First-principles data

1. (02$\bar{2}$1) Ag$_{3}$AuS$_{2}$ surface [R32, No. 155], top layer S, then Ag: r2SCAN surface energy 0.3 J m-2
2. (111) B$_{6}$Co$_{20}$V$_{3}$ surface [Fm$\bar{3}$m, No. 225], top layer 3 Co, then 3 Co and 3 B: r2SCAN surface energy 2.6 J m-2
3. (110) Al$_{2}$S$_{2}$Se surface [I4$_{1}$md, No. 109], top layer Al, then a half layer of S and Se: r2SCAN+rVV10 surface energy 0.7 J m-2
4. (100) Te$_{2}$Y surface [P4/nmm, No. 129], top layer Te2Y, then Te2Y: r2SCAN+rVV10 surface energy 0.6 J m-2